Calculated properties

Within SevenNet-0 (machine-learned potential), CaSWO₆ (space group #143) is found to have a G_VRH of 10.06 GPa, a Young's modulus (Voigt–Reuss–Hill average) of 28.14 GPa, a c11 of 73.02 GPa, a c12 of 59.37 GPa, a c13 of 30.38 GPa and a c33 of 52.36 GPa.
CoNiAgIr (space group #25) (+1% uniaxial strain along [010]) was studied in GGA-PBEsol (remark: without LO-TO splitting), where its maximum zone-center phonon frequency (no LO-TO splitting) equals 251 cm^-1.
Hf₂SnS₄Se₂ (space group #164) was studied in vdW-DF, where its lowest zone-centre optic mode frequency (negative when imaginary) equals 14.33 cm^-1.
HfTaSi₂C₄ (space group #156) was studied in MACE-MPA-0 (machine-learned potential), where its incompressibility equals 172 GPa.
HfScZnGa (space group I-4m2) (on the lattice of HfTiZnGa) was studied in GGA-PBEsol, where its lowest zone-centre optic mode frequency (negative when imaginary) equals 156.4 cm^-1.
Within WC, Ba2CN2BrCl (space group Cm) is found to have a V/N of 25.2 Å3/atom.
Within AM05, Cs₂SnI₃Br (space group #107) is found to have a formation energy per atom of -1.24 eV per atom.
Within AM05, ordered CaMg₁.₅Zn₀.₅ (space group #166) is found to have a formation energy per atom of -0.12 eV per atom.